Simulation summary

## La5NiAg4 in P4/mmm
DFT (r2SCAN) results
mass density: 7.42 g cm⁻³

## Ca8Sr6Ba in R-3
DFT (r2SCAN) results
mass density: 2.17 g cm⁻³

## In2Rh4La3 in C2/m
DFT (r2SCAN) results
remark: elastically unstable
mass density: 8.58 g cm⁻³

## MgLa2Te4 in I-42d
r²SCAN+rVV10 results
mass density: 6.14 g cm⁻³

## potassium trifluoromanganate in Pnma
r²SCAN+U results
mass density: 3.42 g cm⁻³
experiment: KMnF3 (perovskite, Pm-3m): density 3.42 g/cm³

## SrZnTi2O6 in C2/c
DFT (r2SCAN) results
mass density: 3.95 g cm⁻³

## Rh2Sr2O7 in Fd-3m
DFT (r2SCAN) results
mass density: 5.76 g cm⁻³

## LaCoP2 in P4/nmm
DFT (r2SCAN) results
mass density: 5.95 g cm⁻³

## La2Pt4Sb3As in P-4m2
DFT (r2SCAN) results
mass density: 11.2 g cm⁻³

## Ag5YTe4 in Immm
r²SCAN+rVV10 results
remark: elastically unstable
mass density: 6.92 g cm⁻³

## SnP3O9 in P312
DFT (r2SCAN) results
mass density: 2.78 g cm⁻³

## Sr2MnAlSe5 in Cmc21
r²SCAN+rVV10 results
mass density: 4.82 g cm⁻³

## K2CuPt2O6 in C2/m
DFT (r2SCAN) results
mass density: 6.83 g cm⁻³

## La3WO7 in P21/m
r²SCAN+U results
mass density: 7.24 g cm⁻³

## celestine (SrSO4) in Pnma
DFT (r2SCAN) results
mass density: 3.96 g cm⁻³
experiment: density 4 g/cm³ (celestite, specific gravity)

## ScIn8 in I4/mmm
DFT (r2SCAN) results
remark: elastically unstable
mass density: 7.17 g cm⁻³

## Ba2Sr2In2N in I41/amd
DFT (r2SCAN) results
mass density: 5.12 g cm⁻³

## Ag7Se3F in Cm
DFT (r2SCAN) results
mass density: 7.84 g cm⁻³

## lanthanum diselenide in Pma2
r²SCAN+rVV10 results
mass density: 6.35 g cm⁻³

## NiCoSc in Imma
DFT (r2SCAN) results
mass density: 6.66 g cm⁻³

## Pr4K2O2Cl9 in P21/m
r²SCAN+rVV10 results
mass density: 3.81 g cm⁻³

## SrMo3O14P2 in P21/m
r²SCAN+U results
mass density: 4.15 g cm⁻³

## BiSn2In in Fm-3m
r²SCAN+rVV10 results
remark: elastically unstable
mass density: 8.40 g cm⁻³

## Y2ScGe2 in P4/mbm
DFT (r2SCAN) results
mass density: 5.33 g cm⁻³